First-principles data

| compound | symmetry | system | theory | remark | result | experiment |
|---|---|---|---|---|---|---|
| GeTe₂ | #139 | - | r²SCAN+rVV10 | - | lowest optical-branch frequency at the BZ center (negative for an imaginary mode) -83.11 cm⁻¹ | - |
| Ni₂AuCd | #123 | +1% uniaxial strain along [100], other dimensions held | HSE06 hybrid DFT | - | calculated energy band gap 0.00 eV | - |
| Ni₂AgSn | #194 | - | r2SCAN meta-GGA | - | density of electronic states g(E) within roughly 0.2 eV on either side of the Fermi level 0.620 states/eV per atom | - |
| AgBC₄N₄ | #215 | -3% uniaxial strain along [001] | HISS | - | calculated smallest direct gap 6.741 eV | - |
| Sr₃SeTe₂ | #164 | - | TASK | - | electron band mass 0.38 m_e | - |
| antifluorite Mg₂C | - | +3% biaxial strain in the (001) plane | vdW-DF3-opt1 | - | calculated energy band gap 0.64 eV | - |
| MgS | P42/mnm | +2% biaxial strain in the (110) plane | r2SCAN meta-GGA | - | energy difference ΔE with respect to the unstrained lattice 5.649 meV per atom; average in-plane stress (tensile positive) 1.931 GPa | - |
| Au₂In₂Se₃S | #6 | - | HLE17 | - | m_h* (harmonic average over directions) 0.747 m_e | - |
| HfZrS₃Te | #8 | -0.75% biaxial strain in the (100) plane | r²SCAN+D3(BJ) | - | lowest optical-branch frequency at the BZ center (negative for an imaginary mode) 65.94 cm⁻¹ | - |
| CuHg2GaSe4 | I-4 | +0.75% shear strain between [110] and [001] | r2SCAN meta-GGA | without LO-TO splitting | highest phonon wavenumber at q = 0 (without LO–TO splitting) 239 cm⁻¹ | - |
| CaMgSe₂ | #123 | - | DFT (PBEsol) | - | longitudinal sound velocity v_l (polycrystalline) 5.156 km s⁻¹; transverse wave speed c_T in a polycrystalline solid 3.046 km s⁻¹; Debye temperature from elastic constants 353.4 K | - |
| NaCd₂InSe₂S₂ | #42 | - | DFT (PBEsol) | doubtful | direction-averaged optical dielectric constant 6.041; long-wavelength refractive index n_∞ averaged over polarisation directions 2.458 | - |
| Cs2CaThSe4 | P2/m | - | DFT (PBEsol) | - | electron band mass 0.60 m_e | - |
| RhCu₂Al | #216 | - | DFT-LDA | doubtful: it includes the strain energy of another functional's geometry | formation enthalpy -0.36 eV/atom | - |
| AgBr | #136 | - | r2SCAN meta-GGA | - | direction-averaged optical dielectric constant 3.882; long-wavelength refractive index n_∞ averaged over polarisation directions 1.970 | AgBr (Fm-3m): electronic permittivity = 4.6 (from n squared), refractive index = 2.2 (mid-IR optics) |
| La₂P | #141 | - | GAM | - | elastic tensor component C33 50.05 GPa; elastic tensor component C44 17.92 GPa; Poisson's ratio ν_H in the Hill approximation 0.248; longitudinal sound velocity v_l (polycrystalline) 3.641 km s⁻¹; transverse wave speed c_T in a polycrystalline solid 2.107 km s⁻¹; Debye temperature from elastic constants 213.5 K | - |
| SrPtAs2O8 | C2/m | - | DFT-LDA | - | calculated smallest direct gap 1.643 eV | - |
| SrTiPd₂Al | #119 | - | MACE-MPA-0 (machine-learned potential) | - | K_0 65 GPa | - |
| CuGaI4 | I-4 | - | DFT (PBEsol) | - | formation enthalpy -0.58 eV/atom | - |
| ZnHgTe2 | P3m1 | +3% biaxial strain in the (11-20) plane | SevenNet-l3i5 (machine-learned potential) | without LO-TO splitting | highest phonon wavenumber at q = 0 (without LO–TO splitting) 153 cm⁻¹ | - |
| MnGaF₆ | #148 | - | r2SCAN meta-GGA | - | density of electronic states g(E) within roughly 0.2 eV on either side of the Fermi level 0.427 states/eV per atom; spin polarization near the Fermi level 100 %; largest local spin magnetic moment μ_spin 3.540 μB | - |
| H₄SnP₂F₂ | #12 | -3% biaxial strain in the (001) plane | DFT-LDA | without LO-TO splitting | highest phonon wavenumber at q = 0 (without LO–TO splitting) 2361 cm⁻¹ | - |
| Y4PNS2 | P2/m | - | DFT (PBEsol) | - | K_0 108 GPa | - |
| Lu₃CuO₆ | #2 | +2% uniaxial strain along [100] | r²SCAN+D4 | - | atomic volume 12.2 Å³/atom | - |